First-principles data

We ran PBEsol on monoclinic ordered Ta1.5Nb1.5CN2 (Pm, #6) (-1.5% biaxial strain in (010), no Poisson relaxation) and found that its computed band gap E_g is 0.00 eV.